Calculated properties

When Bi2NiO6 (bismuth nickel oxide) (P42/mnm, no. 136) is calculated with HSEsol, the computed smallest direct band-gap energy Eg,dir is 0.77 eV, the ρ_calc is 8.73 g/cm^3 and the ΔE vs. competing phases is 45 meV per atom.
When full-Heusler Fe2NbGa (Fm-3m) is calculated with r2SCAN meta-GGA, the formation enthalpy is -0.14 eV/atom.